Q: What does HSE06 ΔSCF on r²SCAN geometries give for an O atom (neighbours Ga at 1.82 Å (which has 4 O), Ga at 1.84 Å (3 O), Ga at 1.88 Å (5 O); 2.59 Å from the defect) at an O vacancy holding two H (charge 0; as two H on metals; the missing O was bonded to 3 Ga; nearest metals Ga at 1.7 Å, Ga at 1.9 Å, Ga at 2.3 Å, Ga at 3.3 Å and Ga at 3.4 Å) in amorphous GaZnO_x (Ga/Zn = 5/1) (remark: not checked against measurements; a learned potential made the glass)?
A: The O 1s core-level binding energy shift relative to the O average in the defect-free film is 0.05 eV.